DFT results

* Cs2La2SSe3 (P3m1): GGA-PBEsol bulk modulus B0 36 GPa
* Mg₆Pt₂Ag (P3̄m1): GGA-PBEsol bulk modulus B0 75 GPa
* SnP₂ (Pa3̄): MACE-MPA-0 (machine-learned potential) bulk modulus B0 57 GPa
* Y₄N₂STe₂ (C2/m): PET-MAD-S 1.6 (machine-learned potential) bulk modulus B0 62 GPa
* Au₇Cu₂ (P6̄2m): GGA-PBEsol bulk modulus B0 169 GPa
* MgPbP₂ (I4̄2d): PET-OMat-S+D3(BJ) (machine-learned potential) bulk modulus B0 52 GPa
* spinel CdAl2O4 (Fd-3m): r²SCAN bulk modulus B0 197 GPa
* Cu₄Ge (I4/m): HSE bulk modulus B0 125 GPa
* scandium(III) selenide (R3̄m): rVV10 bulk modulus B0 38 GPa
* Fr₃CuAg₂Sb₂ (C2/m): r²SCAN bulk modulus B0 17 GPa
* Hf9TaNb2O3 (P-3m1): SevenNet-l3i5 (machine-learned potential) bulk modulus B0 140 GPa
* Pd₄Cu₃In₂ (C2/m): MACE-MPA-0 (machine-learned potential) bulk modulus B0 123 GPa
* RbK₃Na₂As₂ (P3m1): GGA-PBEsol bulk modulus B0 16 GPa
* SnGe₂Se₂Te (P3m1): GGA-PBEsol bulk modulus B0 46 GPa
* BeCd₃Se₄ (P4̄3m): PET-MAD-S 1.6 (machine-learned potential) bulk modulus B0 54 GPa
* Mn3Fe6CoNi5 (Cm): PET-OMat-S (machine-learned potential) bulk modulus B0 98 GPa
* ZrTiCo2Ge2 (Pmn21): PET-OMat-S (machine-learned potential) bulk modulus B0 153 GPa
* Zn2Cd2SSeTe2 (Amm2): Stillinger-Weber (force field) bulk modulus B0 60 GPa
* Hf₃S₅Te (P31m): rVV10 bulk modulus B0 33 GPa
* LaY4Se5 (R-3m): GGA-PBEsol bulk modulus B0 85 GPa
* BaCa₂La₃Ge₃Sn₃ (C2): SevenNet-0 (machine-learned potential) bulk modulus B0 43 GPa
* Ag₅CuAu₂ (Pmm2): EAM (force field) bulk modulus B0 119 GPa
* InAlS₂ (Ima2): GGA-PBEsol bulk modulus B0 35 GPa
* La₂SeF₂Cl₂ (R3̄m): rVV10 bulk modulus B0 44 GPa